Calculated properties

Compound, Symmetry, Theory, Result
Y4NiPd3, Pm, r2SCAN, reflectance (450 nm) 47 %; reflectance (550 nm) 52 %; reflectance (633 nm) 53 %; reflectance (650 nm) 54 %
tetragonal Zr2Pd2Ag2InAl, P-4m2, r2SCAN, colour CIELAB (L*) 71; colour CIELAB (a*) -2; colour CIELAB (b*) 5; colour CIELAB (C*) 5
C4H10N12O2, Cc, r²SCAN+rVV10, energy above hull 366 meV/atom; cohesive energy 4.21 eV/atom; density 1.71 g/cm³
orthorhombic Ba2Fe2N3, Cmce, r2SCAN, "electrons per atom (filled shells, Ba 5p) 6.0; band centre from the Fermi level (filled shells, Ba 5p) -13.26 eV; electrons per atom (filled shells, Fe 3d) 6.3; band centre from the Fermi level (filled shells, Fe 3d) -3.12 eV; electrons per atom (filled shells, N 2p) 4.4; band centre from the Fermi level (filled shells, N 2p) -3.66 eV"
Sc3Zr2Ag3, Immm, r2SCAN, mean Bader charge (Sc) 1.48 e; mean Bader charge (Zr) 0.07 e; mean Bader charge (Ag) -1.53 e
Fr2SnCl6, Fm-3m, HSE06, calculated least direct gap 4.02 eV; calculated band gap with spin-orbit coupling 4.00 eV; calculated least direct gap with spin-orbit coupling 4.00 eV
PaRuB4, Cmmm, r2SCAN, mean Bader basin volume (Pa) 16.8 Å³; mean Bader basin volume (Ru) 13.6 Å³; mean Bader basin volume (B) 7.9 Å³
orthorhombic LiCaP, Pnma, r2SCAN, electron effective mass 0.60 m_e